Simulation summary

- Ga2O3 in the amorphous phase, Ga atom (bonded to 5 O; 3.25 Å from the defect) at interstitial H (charge -1; as H on metal; nearest metals Ga at 1.5 Å, Ga at 2.5 Å, Ga at 2.8 Å, Ga at 3.0 Å and Ga at 3.2 Å): HSE06 on r2SCAN geometries (remark: such values missed their lab check; a learned potential made the glass; usually not the lowest form at this charge; includes a lasting rearrangement of the glass) nuclear quadrupole coupling constant C_Q of ⁷¹Ga 18.3 MHz
- amorphous In-Ga-Zn oxide (In:Ga:Zn = 1:4:1), Ga atom (bonded to 5 O; 2.79 Å from the defect) at interstitial H (charge +1; as a hydroxyl; nearest metals Ga at 2.4 Å, Ga at 2.4 Å, Ga at 2.8 Å, Zn at 2.9 Å and Ga at 3.0 Å): LAK on r2SCAN geometries (remark: such values missed their lab check; a learned potential made the glass) nuclear quadrupole coupling constant C_Q of ⁷¹Ga -17.4 MHz